Relaxed structures from a DFT study of N on O's site near the interface of amorphous Al2O3 on amorphous InGaZnO4

They can include metastable forms and reference structures, such as a clean host or a free molecule. Learned potentials proposed many of the starting structures, and made any amorphous part.

A periodic cell (Al104Ga40In40NO315Zn40, charge +2, net moment 1 μB), relaxed in HSE06:
540
Lattice="11 11 0 -11 11 0 0 0 25.6374" pbc="T T T"
O 0.24 9.961 0.117
Ga -2.672 14.62 0.129
Ga -2.671 3.749 0.236
O -3.389 9.494 0.164
O 0.242 20.938 0.214
O 7.381 9.021 0.371
In 2.681 14.993 0.377
In 2.458 3.781 0.46
O -5.261 7.258 0.627
Zn 3.483 11.667 0.633
Zn 6.404 10.629 0.732
Zn -4.092 11.195 0.739
Zn -7.426 11.556 0.676
N 4.491 5.923 0.933
O -1.991 5.314 1.036
In -7.335 7.634 1.032
In -1.575 9.088 1.02
Ga -5.29 5.373 1.065
In -0.022 6.145 1.137
O 1.366 7.781 1.054
In 3.453 7.794 1.09
O -2.946 16.266 1.12
O 1.523 18.854 1.141
In -1.644 19.985 1.075
O -5.132 14.177 1.195
O 5.785 14.219 1.202
Ga -4.796 16.069 1.215
O 3.852 16.472 1.205
In 0.26 17.255 1.353
O -1.786 13.849 1.544
Zn 0.125 13.905 1.471
O -1.972 2.673 1.599
O 3.613 5.186 1.622
O -7.631 9.848 1.597
O 3.304 9.934 1.591
O 0.372 11.941 1.626
O 2.961 13.295 1.619
O 0.348 0.952 1.726
Zn -0.089 2.887 1.657
Zn 1.399 9.94 1.739
O -7.939 13.172 1.683
Zn -9.525 9.793 1.826
O 0.872 4.453 2.192
O 0.827 15.484 2.287
O -2.226 10.61 2.416
O 5.698 11.217 2.398
O -5.217 11.279 2.361
O -1.343 7.539 2.481
O 8.78 10.425 2.494
Ga 5.868 13.054 2.545
O -1.29 18.379 2.522
Ga -5.189 13.093 2.626
O -4.607 5.584 2.84
Zn -2.543 5.779 2.89
O 4.311 7.81 3.03
Ga -0.666 11.345 3.032
Zn -2.591 16.803 3.035
O -6.663 7.727 3.062
Ga 10.318 11.252 3.071
O -4.688 16.643 3.082
O 0.373 9.764 3.431
Ga 2.861 13.063 3.438
Zn -2.099 13.903 3.444
Zn -2.157 2.847 3.518
In -6.727 9.89 3.506
Ga -8.164 13.021 3.484
O 0.387 20.703 3.48
O 1.084 6.734 3.626
In 4.22 9.928 3.554
O 1.109 17.728 3.624
O 7.202 12.947 3.779
O -3.755 13.043 3.754
Ga -0.239 7.993 3.897
O 4.636 13.627 3.853
O -6.394 13.653 3.929
Ga 1.337 4.888 3.962
Zn 5.033 15.651 3.965
Ga 1.37 15.878 4.017
Ga -0.232 18.955 3.973
In -3.619 10.927 4.136
O -8.128 11.334 4.138
O 2.823 11.378 4.11
Zn -6.05 15.679 4.089
O -1.707 4.543 4.243
Zn 2.896 7.137 4.226
In 7.394 10.864 4.203
Zn 2.935 18.108 4.241
In -4.967 7.343 4.292
O -1.704 15.565 4.293
O 1.634 3.024 4.392
In 6.006 7.363 4.394
O -4.965 9.401 4.444
O -0.862 12.488 4.445
O 1.688 14.026 4.421
O -0.909 1.424 4.46
O 5.985 9.408 4.505
O 3.245 16.182 4.546
O 3.174 5.216 4.607
O -3.097 6.908 4.999
Zn -9.411 10.152 5.042
Zn 1.534 10.18 5.02
O -8.034 8.813 5.122
O 2.93 8.845 5.117
O -3.096 17.925 5.09
O -2.247 10.099 5.488
O 8.781 10.051 5.538
Ga 5.684 13.388 5.52
O 6.203 15.168 5.488
Ga -5.371 13.409 5.598
O -4.856 15.184 5.609
Zn 0.094 3 5.68
O -0.375 8.135 5.689
Zn 0.13 13.978 5.684
O -0.34 19.097 5.752
In -2.752 5.013 5.945
O 0.819 4.951 5.87
O -4.462 11.892 5.924
O 0.88 15.948 5.893
O 6.58 11.882 5.964
In -2.748 16.001 6.001
O -5.937 6.844 6.123
O 4.996 6.846 6.159
In 2.732 4.076 6.423
In 2.799 15.037 6.376
In -2.353 8.248 6.543
In -1.239 11.577 6.468
In 9.774 11.56 6.495
O -6.943 13.329 6.621
O 4.123 13.316 6.582
In -2.302 19.231 6.647
Zn 0.264 6.589 6.714
O -10.164 10.753 6.74
O 0.802 10.758 6.732
Zn 0.306 17.552 6.783
In -7.123 8.308 6.936
In 3.812 8.318 6.95
O -1.322 2.62 6.993
O -1.292 13.631 7.01
Zn 2.712 11.954 7.133
O 1.432 2.578 7.215
Zn -8.333 11.952 7.152
O 1.476 13.56 7.204
O -6.861 10.405 7.299
O 4.128 10.408 7.301
Zn -5.362 5.432 7.409
O -1.616 6.341 7.357
Zn -5.381 16.402 7.417
O -1.569 17.3 7.41
O 1.704 7.738 7.625
O 1.748 18.718 7.629
In -4.639 10.828 7.663
In 6.368 10.82 7.691
O -3.581 4.47 7.776
O -3.938 8.83 7.804
O 7.069 8.824 7.842
O -3.567 15.457 7.826
Ga 0.831 20.326 7.942
O 3.967 4.506 8.029
Ga 0.806 9.355 7.957
O 4.005 15.501 7.989
O -2.567 11.441 8.132
O 8.442 11.433 8.156
In -2.922 13.562 8.509
In 8.074 13.578 8.487
O -4.935 12.902 8.642
O 6.081 12.902 8.649
Ga -6.615 13.725 8.583
Ga 4.415 13.734 8.563
O -0.87 20.047 8.629
O -0.872 9.09 8.694
In 0.252 14.031 8.844
In 0.237 3.046 8.869
Zn -2.453 5.547 9.004
O -6.798 8.344 9.032
O 4.18 8.35 9.039
Zn -2.42 16.507 9.046
O -7.689 12.176 9.134
O 3.328 12.195 9.129
Ga -7.116 10.238 9.191
Ga 3.879 10.248 9.199
O -5.077 6.135 9.3
O 5.897 6.128 9.291
O -9.028 9.783 9.377
O 1.971 9.803 9.374
O -0.031 1.102 9.56
O -1.584 3.805 9.617
Zn 2.256 7.634 9.604
O -0.039 12.106 9.572
O -1.565 14.773 9.639
Zn 2.275 18.62 9.596
In 6.281 8.148 9.661
In -4.699 8.164 9.652
O -5.301 10.399 9.781
O 5.69 10.402 9.79
O 1.69 3.918 10.03
In -1.635 10.91 9.966
In 9.361 10.938 9.989
O 1.7 14.918 10.006
Ga -1.01 18.905 10.144
O -2.665 7.076 10.24
Ga -1.009 7.929 10.199
Zn -9.34 11.515 10.194
Zn 1.662 11.535 10.186
O -2.664 18.052 10.238
Ga 4.693 5.297 10.383
O 0.5 6.959 10.424
O -6.48 14.437 10.39
O 4.54 14.454 10.374
Ga 4.722 16.312 10.406
O 0.5 17.94 10.398
Zn -4.871 12.245 10.557
Zn 6.131 12.258 10.556
O -2.917 12.477 10.589
O 8.083 12.506 10.593
O 3.216 6.439 10.781
O 3.233 17.449 10.786
Ga 2.87 3.031 11.21
Ga 2.89 14.036 11.185
O -1.243 20.38 11.3
O -1.247 9.398 11.356
In 1.242 5.373 11.618
In 1.24 16.352 11.594
In -1.833 2.855 11.728
O 2.187 12.45 11.747
In -1.821 13.815 11.729
O -8.819 12.434 11.758
O 5.899 8.49 11.949
O -7.612 9.383 11.889
O 3.388 9.361 11.87
O 5.452 5.935 12.037
Zn -3.446 6.288 11.988
Ga -6.763 7.538 12.012
Ga 4.233 7.523 11.998
O -5.097 8.502 11.967
Zn -3.452 17.249 11.975
O -5.545 5.951 12.059
O -0.075 3.748 12.178
O 5.268 12.221 12.249
O -0.056 14.703 12.171
O -5.724 12.229 12.26
O -2.88 4.53 12.416
Zn -5.995 10.345 12.442
Zn 4.997 10.337 12.425
O -2.857 15.503 12.423
O 2.855 4.276 12.528
O 2.865 15.277 12.508
O -0.847 1.153 12.819
O -0.844 12.142 12.859
Ga 0.972 1.298 13.126
Ga 0.981 12.314 13.118
Ga -1.2 19.91 13.09
O -2.689 7.759 13.238
Ga -1.194 8.946 13.161
O -2.697 18.737 13.205
Zn 4.371 4.902 13.45
Ga -8.715 9.125 13.363
Ga 2.293 9.109 13.352
O 0.554 19.26 13.426
O 3.28 7.346 13.532
O 0.559 8.272 13.459
Zn 4.36 15.909 13.463
O 3.269 18.361 13.538
O 0.632 5.6 13.698
Ga -5.048 13.045 13.723
Ga 5.954 13.044 13.701
O 0.626 16.577 13.664
Ga -4.3 8.439 13.786
Ga 6.697 8.426 13.759
O -3.195 13.188 13.836
O 7.806 13.204 13.806
Al 0.007 4.001 13.927
O 1.564 10.772 13.924
Al 0 14.982 13.915
O -9.495 10.755 13.963
O -5.107 14.849 14.043
O 5.88 14.842 14.037
Al -3.237 4.072 14.081
O -4.744 10.188 14.093
O 6.257 10.174 14.074
Al -3.22 15.05 14.089
O 1.024 2.636 14.358
O 1.021 13.633 14.375
O 9.49 9.919 14.571
Al 0.669 6.981 14.698
O -1.489 9.925 14.667
Al 0.674 17.959 14.651
In -1.687 12.045 14.837
In 9.309 12.051 14.794
O -1.516 3.882 14.852
O -1.504 14.863 14.869
O -3.525 5.585 15.058
O -7.912 9.228 15.141
O 3.137 9.231 15.117
O -3.51 16.557 15.071
O -5.253 7.613 15.236
O 5.768 7.592 15.225
Al -7.348 7.508 15.347
Al 3.671 7.502 15.339
O 4.152 5.688 15.366
O -5.679 12.447 15.398
O 5.334 12.444 15.378
O 4.145 16.702 15.372
O -0.784 18.21 15.586
O -0.769 7.235 15.662
Al -9.083 10.42 15.703
Al 1.981 10.45 15.651
Al -4.81 10.929 15.69
Al 6.199 10.921 15.669
Al -5.157 5.693 15.849
O 2.007 6.764 15.782
Al -5.151 16.646 15.839
O 1.984 17.757 15.765
O 3.081 3.389 15.876
O 3.081 14.412 15.871
Al -1.167 19.943 16.011
Al 1.397 2.526 16.123
Al 2.506 5.046 16.131
Al -2.338 6.486 16.064
Al 1.406 13.539 16.135
Al 2.496 16.059 16.147
Al -2.326 17.456 16.072
Al -1.144 8.967 16.156
O 7.841 11.291 16.22
O -3.177 11.302 16.253
O -8.787 11.986 16.34
O 2.259 12.01 16.315
O -0.474 1.877 16.41
O 0.722 4.258 16.407
O -2.807 8.229 16.376
O 0.525 9.659 16.362
Al 4.617 13.764 16.41
O 0.71 15.266 16.443
O -2.782 19.212 16.387
O 0.436 20.637 16.423
O -0.453 12.876 16.462
Al -6.405 13.735 16.454
Al -1.151 3.573 16.679
Al -1.139 14.576 16.712
O 5.567 9.741 16.802
O -5.464 9.757 16.816
O -5.243 15.069 16.811
O 5.763 15.098 16.787
Al -4.484 8.215 16.94
Al 6.526 8.188 16.92
O -2.066 5.134 17.208
O -2.903 13.796 17.244
O 8.083 13.796 17.221
O -2.05 16.131 17.236
O -7.027 7.679 17.299
O 3.997 7.671 17.303
O -4.349 6.388 17.385
O -4.336 17.36 17.381
Al -3.698 4.308 17.622
Al -3.693 15.305 17.632
O -8.304 10.137 17.721
O 2.773 10.177 17.713
Al -6.812 9.323 17.848
Al 4.226 9.312 17.849
Al 7.926 12.146 17.76
Al -3.094 12.15 17.794
O 2.626 5.216 17.894
O 4.322 12.93 17.921
O 2.601 16.229 17.908
O -6.74 12.881 17.951
O 1.53 2.519 18.134
Al 1.029 9.575 18.059
Al 2.669 12.051 18.142
O 1.548 13.521 18.124
Al 0.965 20.536 18.138
Al -8.394 12.01 18.18
Al 2.767 6.884 18.339
O -0.821 9.065 18.446
Al 2.781 17.886 18.366
O -0.709 3.48 18.53
Al 1.147 4.315 18.48
Al 1.145 15.306 18.516
O 1.401 7.952 18.564
O 6.508 11.53 18.642
O -0.712 14.466 18.583
O 1.383 18.899 18.614
Al -0.106 1.795 18.733
O -4.248 8.495 18.723
O 6.745 8.474 18.709
O -4.513 11.547 18.677
Al -0.093 12.768 18.704
O -0.787 20.049 18.656
O 0.126 5.74 18.836
O -1.66 11.788 18.755
O 9.335 11.812 18.76
O -10.169 11.166 18.897
O 0.877 11.156 18.86
O 0.114 16.697 19.006
Al -3.768 6.783 19.137
Al -3.781 17.772 19.139
Al -1.522 5.039 19.203
Al -0.283 7.417 19.232
O -3.512 4.729 19.333
O -2.035 6.831 19.325
Al -1.542 15.997 19.311
Al -0.312 18.395 19.331
Al 5.144 12.505 19.448
O -3.537 15.692 19.358
O -2.061 17.783 19.386
Al -5.939 12.45 19.481
O -6.431 9.347 19.628
O 4.598 9.347 19.649
Al -1.497 10.254 19.603
Al 6.414 9.966 19.744
Al 9.525 10.31 19.662
Al -4.602 9.97 19.791
O -7.656 11.779 19.926
O 3.395 11.879 19.877
O 3.562 17.732 19.945
O 3.474 6.774 19.961
O 1.901 4.266 20.298
O 5.954 6.385 20.34
O 1.928 15.223 20.289
O -4.983 6.388 20.377
O -5.145 13.835 20.436
O 6.029 13.793 20.418
O 0.442 1.895 20.517
O 8.013 10.15 20.455
O -2.973 10.151 20.491
O 0.464 12.856 20.498
Al -6.1 7.756 20.724
Al 4.885 7.774 20.728
Al 0.991 11.134 20.723
Al -4.873 15.635 20.745
Al -10.057 11.18 20.775
Al 6.205 15.623 20.77
O -1.209 4.726 20.936
O -9.029 9.698 20.858
O 2.144 9.721 20.876
Al 3.801 10.489 20.933
O -5.376 11.348 20.922
O 5.628 11.332 20.89
Al 2.948 5.491 21.046
O 0.146 7.455 20.955
Al -7.313 10.312 21
O -0.522 10.267 21.029
Al 3.023 16.43 20.996
O -1.284 15.693 21.093
O 0.062 18.43 21.063
O 10.382 10.405 21.162
Al 1.319 3.048 21.431
O -4.775 8.782 21.449
Al 1.373 13.985 21.42
O 6.266 8.751 21.509
O 4.433 15.505 21.615
Al -4.509 12.712 21.726
Al 6.708 12.674 21.702
O 4.384 4.677 21.779
Al 0.079 5.783 21.785
Al 1.699 8.123 21.75
Al 0.183 16.702 21.81
Al 1.608 19.136 21.773
O -7.335 8.394 21.945
O 3.706 8.132 22.055
Al -3.37 9.558 22.097
Al 7.662 9.656 22.089
O 1.95 17.321 22.069
O 1.838 6.282 22.156
O -2.834 13.221 22.229
O 8.302 13.409 22.17
O -3.85 15.809 22.243
O -3.821 4.832 22.327
Al -2.108 4.227 22.384
O 2.739 13.355 22.419
Al -2.262 14.95 22.354
O 0.992 11.362 22.54
O -8.321 13.442 22.465
O 0.499 4.014 22.619
O -9.98 11.39 22.588
O 0.644 15.006 22.604
Al -0.385 10.146 22.816
O -7.14 10.935 22.771
O 3.877 10.884 22.753
Al 4.188 14.244 22.829
O -1.919 9.016 22.939
Al -6.892 14.344 22.925
Al -0.413 21.266 22.933
O 7.202 11.206 22.955
O -1.185 5.931 23.076
O 9.029 9.082 23.094
O -3.91 11.042 23.091
O 5.556 13.108 23.055
O -5.461 13.293 23.112
O 0.77 8.779 23.231
Al 2.459 11.801 23.263
Al -8.527 11.865 23.319
O -0.637 16.99 23.34
O 0.646 19.778 23.312
O -5.975 6.517 23.523
Al -6.841 7.991 23.576
Al 5.451 11.183 23.584
Al -4.453 5.78 23.695
Al 4.247 8.236 23.678
Al -5.646 10.881 23.727
Al -2.612 12.229 23.732
Al -4.312 16.68 23.712
Al -1.708 7.433 23.754
Al 8.642 12.707 23.787
Al -1.403 18.465 23.754
O -1.648 3.571 24.147
O 5.454 6.943 24.126
O 5.552 9.419 24.147
O -1.08 11.434 24.062
O -1.748 14.801 24.103
O -3.112 17.967 24.061
O -3.417 7.168 24.153
O -5.618 9.173 24.221
O 9.978 11.575 24.182
Al 0.033 15.224 24.221
Al 0.104 3.976 24.296
Al 6.731 8.177 24.617
O 4.143 14.44 24.59
O -7.001 14.441 24.689
O 2.848 19.129 24.712
O 2.897 8.327 24.757
O 2.107 11.639 24.933
O -4.42 15.356 24.851
Al 1.029 8.452 24.976
O -8.862 11.589 24.988
O 7.49 13.148 25.048
Al -5.297 13.666 25.004
Al 1.082 19.455 25.049
O -4.354 4.678 25.124
Al -4.414 8.253 25.14
Al 5.762 13.675 25.093
O 1.033 5.148 25.211
O -0.734 7.671 25.213
O -5.785 11.824 25.236
O -3.462 12.877 25.156
O 0.426 13.656 25.164
Al 0.348 11.828 25.329
O 5.231 11.832 25.274
O 0.582 2.615 25.351
O 1.056 16.161 25.35
O -0.678 18.637 25.39
Al 0.406 0.768 25.489
